Task: estimate the rev-vdW-DF2 result for Sn2Ge2SeSTe2 (Pm, monoclinic).
Answer: theoretical VBM–CBM gap 0.30 eV

Task: estimate the DFT-PBEsol result for the As(Mn)⁰ defect (site 1 of 2) in MnLiAsO5 (P-1, triclinic) (32-atom cell, chemical potentials of the pure elements) (remark: doubtful: two programs disagree under PBEsol).
Answer: E_f 1.70 eV

Task: estimate the DFT-HSE06 result for Ge2MnTe4 (R-3m, rhombohedral).
Answer: maximum spin magnetic moment on a single atom 4.303 μB

Q: What does DFT-PBEsol give for the Se(P) defect in Nb3TaAs2P2 (C2, monoclinic) (Se doping level: 12.5%)?
A: The mean density of states in a window of roughly ±0.4 eV centred on E_F is 0.270 states/eV per atom.

Q: What does DFT-PBEsol give for CaAgO2 (C2/m)?
A: The bulk modulus K is 105 GPa.

Task: estimate the HISS result for the (100) surface plane of Sr-Ag-Ga compound SrAg3Ga (I4mm, tetragonal) (thickness t = 4.7 Å) (remark: doubtful: it includes the strain energy of another functional's geometry).
Answer: surface energy γ 0.71 J/m^2

Task: estimate the PET-OMat-S (machine-learned potential) result for the Ir-Pt-Al-Co compound Ir2PtAl2Co (I4/mmm, tetragonal).
Answer: atomic volume 13.8 Å3/atom

Task: estimate the DFT-PBEsol result for Hg3Cd4S6Se (Cm, monoclinic).
Answer: bulk modulus K 59 GPa

Task: estimate the HSEsol result for the (11-20) surface plane of ZnNbF6 (zinc niobium fluoride) (P312, trigonal) (thickness t = 10.0 Å).
Answer: theoretical VBM–CBM gap 0.00 eV

Q: What does DFT-r2SCAN give for the Ru(Yb)⁰ defect in YbRu2P2 (ytterbium ruthenium phosphide) (I4/mmm, tetragonal) (calculated in a cell of 25 atoms) (remark: doubtful: the average over energy may be far from the value at the Fermi level itself, and can even change the other way)?
A: The mean density of states in a window of roughly ±0.4 eV centred on E_F is 1.663 states/eV per atom.

Task: estimate the OFR2 result for the Ir(Rh) defect in Ru-Rh-Al compound RuRhAl2 (Fm-3m, cubic) (1 out of 8) (remark: doubtful).
Answer: mean density of states in a window of roughly ±0.4 eV centred on E_F 0.407 states/eV per atom

Task: estimate the DFT-r2SCAN result for SnGe4Se4Te (R3m, rhombohedral).
Answer: heat of formation -0.17 eV/atom

Q: What does DFT (LDA) give for ordered Mg0.25Zn0.75Te (P3m1, trigonal) (remark: doubtful: it includes the strain energy of another functional's geometry)?
A: The heat of formation is -0.35 eV/atom.

Q: What does SOGGA give for Fe4Pd4Ni (I4/mmm)?
A: The mean density of states in a window of roughly ±0.2 eV centred on E_F is 0.984 states/eV per atom, the spin polarisation in the vicinity of the Fermi level is -69.30 % and the maximum spin magnetic moment on a single atom is 2.921 μB.

Q: What does rev-vdW-DF2 give for the H(i)⁰ defect in Mg-Au-Zn compound Mg3Au2Zn2 (Cmmm, orthorhombic) (calculated in a cell of 28 atoms) (remark: doubtful)?
A: The mean density of states in a window of roughly ±0.4 eV centred on E_F is 0.245 states/eV per atom.

Q: What does r²SCAN+SOC give for the Al(B) defect in InSrB2O6 (R-3, rhombohedral) (1 out of 8) (remark: doubtful: it includes the strain energy of another functional's geometry)?
A: The substitutional energy is -0.21 eV.